Simulation summary

When V₃PtN [C2/m] is calculated with vdW-DF-C09, the density of states N(E) averaged over approximately E_F ± 0.2 eV is 0.847 states/eV per atom.
When the (101) surface of Ta2Ru [P4/mmm] (12.1 Å film) is calculated with r2SCAN, the density of states N(E) averaged over approximately E_F ± 0.2 eV is 0.848 states/eV per atom.